DFT results

Calculations on Tm₅Pd₂In₄ [Pbam, no. 55] with r²SCAN yield a ⟨V_Bader⟩(Tm) of 17.2 Å^3, a ⟨V_Bader⟩(Pd) of 24.9 Å^3 and a ⟨V_Bader⟩(In) of 30.0 Å^3.

Calculations on Zr₆Sb₂N [C2/m, no. 12] with r²SCAN yield a ⟨V_Bader⟩(Zr) of 18.5 Å^3, a ⟨V_Bader⟩(Sb) of 29.8 Å^3 and a ⟨V_Bader⟩(N) of 12.8 Å^3.

Calculations on Hf₆C₃O₂N [C2/m, no. 12] with r²SCAN yield a ⟨V_Bader⟩(Hf) of 11.5 Å^3, a ⟨V_Bader⟩(C) of 13.4 Å^3, a ⟨V_Bader⟩(O) of 11.9 Å^3 and a ⟨V_Bader⟩(N) of 12.9 Å^3.

Calculations on Ca(H₂PO₂)₂ [C2/c, no. 15] with r2SCAN+rVV10 yield a ⟨V_Bader⟩(Ca) of 12.0 Å^3, a ⟨V_Bader⟩(H) of 10.0 Å^3, a ⟨V_Bader⟩(P) of 4.8 Å^3 and a ⟨V_Bader⟩(O) of 18.1 Å^3.

Calculations on YCuIn [P6̄2m, no. 189] with r²SCAN yield a ⟨V_Bader⟩(Y) of 16.4 Å^3, a ⟨V_Bader⟩(Cu) of 21.0 Å^3 and a ⟨V_Bader⟩(In) of 25.3 Å^3.

With r2SCAN+rVV10, we obtain for Au4SnBi2Sb [I4/mmm] a ⟨V_Bader⟩(Au) of 24.9 Å^3, a ⟨V_Bader⟩(Sn) of 21.1 Å^3, a ⟨V_Bader⟩(Bi) of 23.6 Å^3 and a ⟨V_Bader⟩(Sb) of 23.6 Å^3.

Calculations on Na₅AgGe₂S₇ [C2/c, no. 15] with r²SCAN yield a ⟨V_Bader⟩(Na) of 10.0 Å^3, a ⟨V_Bader⟩(Ag) of 25.1 Å^3, a ⟨V_Bader⟩(Ge) of 12.8 Å^3 and a ⟨V_Bader⟩(S) of 33.7 Å^3.

With r²SCAN, we obtain for Ca3Ni8Cu [R-3m] a ⟨V_Bader⟩(Ca) of 12.5 Å^3, a ⟨V_Bader⟩(Ni) of 14.8 Å^3 and a ⟨V_Bader⟩(Cu) of 16.3 Å^3.

With r2SCAN+rVV10, we obtain for C10H9BrClNO2 [P21] a ⟨V_Bader⟩(C) of 8.9 Å^3, a ⟨V_Bader⟩(H) of 5.5 Å^3, a ⟨V_Bader⟩(O) of 16.2 Å^3, a ⟨V_Bader⟩(N) of 13.6 Å^3, a ⟨V_Bader⟩(Br) of 34.6 Å^3 and a ⟨V_Bader⟩(Cl) of 28.7 Å^3.

With r²SCAN, we obtain for CaLaY₂Co [P4/mmm, no. 123] a ⟨V_Bader⟩(Ca) of 21.6 Å^3, a ⟨V_Bader⟩(La) of 33.1 Å^3, a ⟨V_Bader⟩(Y) of 33.3 Å^3 and a ⟨V_Bader⟩(Co) of 38.0 Å^3.

Calculations on Mg₈Pd₂Si [C2/m, no. 12] with r²SCAN yield a ⟨V_Bader⟩(Mg) of 7.7 Å^3, a ⟨V_Bader⟩(Pd) of 51.2 Å^3 and a ⟨V_Bader⟩(Si) of 46.9 Å^3.

Calculations on Pd₄CuAg₄ [I4/mmm, no. 139] with r²SCAN yield a ⟨V_Bader⟩(Pd) of 16.2 Å^3, a ⟨V_Bader⟩(Cu) of 12.5 Å^3 and a ⟨V_Bader⟩(Ag) of 15.6 Å^3.

Calculations on La₄Pd₃Au [Pmm2, no. 25] with r²SCAN yield a ⟨V_Bader⟩(La) of 23.6 Å^3, a ⟨V_Bader⟩(Pd) of 28.2 Å^3 and a ⟨V_Bader⟩(Au) of 30.7 Å^3.

With r2SCAN+rVV10, we obtain for Ba₄SiAt₄ [C2/m, no. 12] a ⟨V_Bader⟩(Ba) of 31.5 Å^3, a ⟨V_Bader⟩(Si) of 53.8 Å^3 and a ⟨V_Bader⟩(At) of 62.4 Å^3.

With r²SCAN, we obtain for Zr2FeIr [P4/mmm] a ⟨V_Bader⟩(Zr) of 13.6 Å^3, a ⟨V_Bader⟩(Fe) of 17.9 Å^3 and a ⟨V_Bader⟩(Ir) of 23.4 Å^3.

Calculations on Sc2O2Se [P63/mmc] with r²SCAN yield a ⟨V_Bader⟩(Sc) of 9.2 Å^3, a ⟨V_Bader⟩(O) of 13.3 Å^3 and a ⟨V_Bader⟩(Se) of 26.7 Å^3.